DFT results

At the GGA-PBEsol level, the (10$\bar{1}$0) face of trigonal chromium nickel antimonide (Cr$_3$NiSb$_4$) (P$\bar{3}$m1) (10.3 Å thick film) shows a N(E) within ~0.2 eV of E$_F$ of 0.613 states/eV per atom, a spin polarisation near the Fermi level of 7.56 % and a maximum spin magnetic moment on a single atom of 3.073 μB.

At the GGA-PBE level, TaTiC2 (P4/mmm) shows a N(E) within ~0.2 eV of E$_F$ of 0.303 states/eV per atom and a mean carrier speed at the Fermi energy of 6.774 10⁵ m/s.

According to PBE+D3(BJ), beta-tellurium(IV) oxide has an electron band mass of 0.51 m0.

At the GGA-PBEsol level, a neutral Si-site vacancy (V$_{\mathrm{Si}}$) (site 1 of 2) in trigonal Ge$_2$Si (P3m1) (24-atom cell, Ge-rich growth conditions) (remark: doubtful: it includes the strain energy of another functional's geometry) shows a formation energy E$_f$ of 2.48 eV.

At the revPBE level, the (010) surface of TiGeO4 (Cmmm) (12.9 Å film) shows an ionization potential (IP) of 7.62 eV.

According to rigid-ion Morse (force field), the (001) face of monoclinic barium zinc oxide (Ba$_2$ZnO$_3$) (C2/c) (12.4 Å thick film) has an E$_{surf}$ of 0.91 J/m^2.

According to revTPSS, tetragonal GeO$_8$SiTh$_2$ (I$\bar{4}$m2) (remark: doubtful) has a directionally averaged hole effective mass (harmonic mean) of 1.429 m0.

According to DFT-LDA, a neutral Ta-site vacancy (V$_{\mathrm{Ta}}$) in trigonal tungsten tantalum sulfide (WTaS$_4$) (P$\bar{3}$m1) (supercell of 48 atoms) has a N(E) within ~0.4 eV of E$_F$ of 0.298 states/eV per atom.

According to HSE06@PBE, a slab cut parallel to the (11$\bar{2}$0) plane of gallium aluminum antimonide (GaAl$_2$Sb$_3$) (~9 Å thick ({110} of the parent cubic lattice)) has an ionization potential (IP) of 5.05 eV.

According to MACE-MPA-0 (machine-learned potential), a neutral Ga-site vacancy (V$_{\mathrm{Ga}}$) in triclinic gallium aluminum sulfide (GaAlS$_3$) (P$\bar{1}$) (relative to the pure elements, supercell of 30 atoms) has a formation energy E$_f$ of 3.49 eV.

According to GGA-PBE, the (11$\bar{2}$0) hexagonal ordered Mg$_{0.5}$Zn$_{0.5}$O surface (P$\bar{6}$m2) (8.8 Å thick film) has an E$_{surf}$ of 1.05 J/m^2.

According to DFT-LDA, a neutral Cd-site vacancy (V$_{\mathrm{Cd}}$) in K2NiF4-type rubidium tetrachlorocadmate (relative to the pure elements, supercell of 35 atoms) (remark: doubtful: it includes the strain energy of another functional's geometry) has a formation energy E$_f$ of 5.32 eV.

According to LDA (VWN), a sheet of 2H-WTe2 (P63/mmc) (1 layer) has a directionally averaged hole effective mass (harmonic mean) of 0.424 m0.

According to rev-vdW-DF2, monoclinic ordered PtS$_{0.5}$Se$_{1.5}$ (P2/m) has a heat of formation of -0.40 eV/atom.

At the GGA-PBEsol level, Y incorporated on the Na sublattice (Y$_{\mathrm{Na}}$) in cubic Na-Th compound NaTh$_3$ (Pm$\bar{3}$m) (sublattice concentration 1/8) shows a substitution energy of -1.38 eV.

According to GGA-PBEsol, a neutral Nb-site vacancy (V$_{\mathrm{Nb}}$) in orthorhombic yttrium niobium boride (YNbB$_4$) (Pmmm) (supercell of 24 atoms) has a N(E) within ~0.4 eV of E$_F$ of 0.228 states/eV per atom.

According to r²SCAN, the (110) surface of BSbO4 (I41/amd) (6.7 Å film) has an E$_{surf}$ of 1.38 J/m^2.

At the LAK level, monoclinic AsGaIn$_2$P$_2$ (Cm) shows a directionally averaged hole effective mass (harmonic mean) of 0.200 m0.

At the GGA-PBEsol level, tetragonal strontium copper arsenide (SrCu$_2$As$_2$) (I4/mmm) shows a N(E) within ~0.4 eV of E$_F$ of 0.364 states/eV per atom.

At the GGA-PBEsol level, the (010) orthorhombic ordered Hf$_{0.8}$Zr$_{0.2}$N surface (Immm) (9.0 Å thick film) shows an electron work function of 2.27 eV.

According to PW91, a neutral Sn vacancy in SnSi4C5 (R3m) (40-atom cell) (remark: doubtful: the moment doesn't fit the electron count, so bands are partly filled on this k-mesh) has a theoretical largest eigenvalue gap in the neighborhood of the Fermi level of 0.584 eV and a theoretical energy gap between occupied and unoccupied states of 0.000 eV.

According to GGA-PBE, the (11-20) surface of Li3Sb (P63/mmc) (4.6 Å film) (remark: doubtful: it includes the strain energy of another functional's geometry) has an E$_{surf}$ of 0.58 J/m^2.

According to r²SCAN+rVV10, orthorhombic HfO$_6$PbSrTi (Pmmm) has a directionally averaged hole effective mass (harmonic mean) of 0.505 m0 and an ω$_{max}$(Γ) of the simulation cell of 830.0 1/cm.

According to rev-vdW-DF2, Sb2Ge3O9 (P63/m) has a directionally averaged hole effective mass (harmonic mean) of 1.585 m0.